DFT results

| compound | symmetry | system | functional | remark | result |
|---|---|---|---|---|---|
| LiMgInO3 | Imm2 | (010) surface, 8.6 Å thick film | HSEsol | - | calculated electronic band gap 3.70 eV |
| Bi2S2Se | - | Br substituting for Se in a sheet, 1 in 7 | DFT (r2SCAN) | - | a-axis lattice constant 4.113 angstrom; vertical distance between the top and bottom atoms 6.757 angstrom; average distance from the dopant site to its 6 nearest neighbors 3.215 angstrom; areal strain based on area per atom 1.717 % |
| CaRuPb2O6 | P21/c | - | SevenNet-l3i5 (machine-learned potential) | - | Debye temperature from elastic wave velocities 293.1 K |
| Zn3S2Se | P3m1 | (11-20) surface, 7.7 Å film | HSE06@PBE | - | IP 6.69 eV |
| Mo3VTe8 | Pmm2 | - | DFT (r2SCAN) | - | electronic density of states near the Fermi level (within about 0.4 eV) 0.341 states/eV per atom; DOS spin polarization near EF -11.54 %; highest spin moment of any atom 1.249 μB |
| YFeIn5 | Pmmm | - | DFT (PBEsol) | - | a-axis lattice constant 4.530 angstrom; length of lattice vector b 4.533 angstrom; c 7.444 angstrom |
| Sr2MgZn | R3m | - | DFT (PBEsol) | - | a-axis lattice constant 4.739 angstrom; c 22.61 angstrom |
| Y8As4PSe3 | R-3m | neutral vacant arsenic site (site 2 of 2), vs. pure elements, 32 atoms/cell | DFT (LDA) | doubtful: it includes the strain energy of another functional's geometry | ΔEf 4.26 eV |
| ZnIn2GeN4 | Fmm2 | - | mBJ | - | median of the optical transition energies 7.399 eV |
| InGaNAs | Pmc21 | (110) surface, 9.9 Å thick film | DFT (LDA) | - | IP 5.28 eV |
| ZrVAg2Ga4 | P4mm | - | DFT (r2SCAN) | - | a-axis lattice constant 3.869 angstrom; calculated density 7.805 g cm⁻³; mean NN distance 2.747 angstrom; average distance d_avg from Ag to the 12 nearest atoms 2.881 angstrom |
| Na2ScCrSe4 | P2/m | substitutional arsenic on the selenium site (next to 1 Cr, 3 Na and 2 Sc), 1-in-16 replacement | rMS-RPBEl | - | total spin moment ms of the cell 11 μB; highest spin moment of any atom 3.097 μB |